Simulation summary

triclinic MoWNb2Se8 (space group P1), neutral selenium vacancy defect (Vac_Se) (site 7 of 8), relative to the pure elements, supercell of 24 atoms / HSE06 (remark: doubtful: it includes the strain energy of another functional's geometry) / formation energy: 2.5 eV
orthorhombic Cr2Ti3N5 (space group Immm), (001) surface plane, 7.3 Å thick layer / MS-PBEl / work function: 3.2 eV